DFT results

Task: estimate the DFT-HSE06 result for In₂GeI₈ [C2/m].
Answer: theoretical VBM–CBM gap 2.28 eV